Simulation summary

## CO on α-cristobalite SiO2(101) with 4.9 Si-CH3/nm², coverage 0.61 per nm², reacted: C2H3O (with CH3 from the surface, on Si)
RPBE-D3//r2SCAN+rVV10 results
remark: not checked against measurements; other products may be lower
energy change on reactive adsorption of the gas-phase molecule (negative if exothermic): -0.03 eV

## WCl6/Si(100)-p(2×2), clean surface with buckled dimers, coverage 0.85 per nm², reacted: split into WCl3 (on Si) and 3 × Cl (on Si), 3 W-Cl bonds opened
rev-vdW-DF2//r2SCAN+rVV10 results
remark: the same calculation in r2SCAN+rVV10 missed its lab check; other products may be lower
energy change on reactive adsorption of the gas-phase molecule (negative if exothermic): -4.79 eV

## HCl adsorbed on the hydroxylated monoclinic HfO2 (-111) surface (2.3 terminal OH/nm² and 2.3 bridging OH/nm²), coverage 0.76 per nm², reacted: split into Cl (on Hf) and H (on O), 1 Cl-H bond opened
r2SCAN+rVV10 results
remark: not checked against measurements; other products may be lower
energy change on reactive adsorption of the gas-phase molecule (negative if exothermic): -1.68 eV

## SiH2 on Si0.5Ge0.5(100)-(2×1):H, one H on every dimer atom, coverage 0.82 per nm², reacted: its Si on 1 Ge and 1 Si, inserted into a surface bond, and in the surface 1 Ge-Si bond opened
r2SCAN+rVV10 results
remark: not checked against measurements; one random arrangement of the alloy
energy change on reactive adsorption of the gas-phase molecule (negative if exothermic): -3.27 eV

## SiCl2 adsorbed on amorphous Al2O3 with 7.2 OH per nm², coverage 0.90 per nm², reacted: SiOHCl2 (with OH from the surface, on Al)
rev-vdW-DF2//r2SCAN+rVV10 results
remark: not checked against measurements; one small patch, and a learned potential made the glass; the surface is metastable, as it has a lower form; other products may be lower
energy change on reactive adsorption of the gas-phase molecule (negative if exothermic): -1.70 eV

## CF3COOH on Ru(0001)-(1×1)-H with H in fcc hollow sites, coverage 0.99 per nm², reacted: C2H2O2F3 (with H from the surface, on Ru)
vdW-DF2 results
remark: not checked against measurements; other products may be lower
energy change on reactive adsorption of the gas-phase molecule (negative if exothermic): -0.33 eV